Simulation summary

bare Mo(110), band of the wag of H bonded to Mo and Si (one mode per cell) at the reacting site after the step SiH3* → SiH2* + H* (earlier: SiH4 dissociates at its bond to H), 1.1 nm² cell by r2SCAN+rVV10 (remark: the product may have lower forms) => share of the named motion in the band 75 %